Calculations on Co$_7$Ag (Fm$\bar{3}$m) (in the unit cell of Rh$_7$Ag) with r2SCAN+rVV10 yield a net spin moment of 1.75 μB per atom.
With r2SCAN+rVV10, we obtain for YbMn2Ge2 (I4/mmm) (remark: not the ground state; 4f moments left out) a net spin moment of 1.52 μB per atom.
Calculations on Fe$_2$AsCl (R3m) with DFT (PBEsol) yield a net spin moment of 0.98 μB per atom.
Calculations on Mn$_2$W$_3$Sn (Cmmm) with DFT (r2SCAN) yield a net spin moment of 1.12 μB per atom.